ZnBi₂O₆ (P3̄1m) | r2SCAN | calculated gap between filled and empty levels 0.119 eV
Ca₂TeO₅ (C2/c), neutral Te_Ca defect, 32-atom supercell, elemental reference states | PBEsol | formation energy 6.19 eV
tetragonal GeP (I4mm), neutral P vacancy, 32-atom cell | r2SCAN | density of states within about 0.4 eV of the Fermi level 0.245 states/eV per atom
Ba₃Zn₃Ga (P1̄), Sr_Ba defect (7-fold site), substituted fraction x = 1/12 | PBEsol | density of states within about 0.4 eV of the Fermi level 0.818 states/eV per atom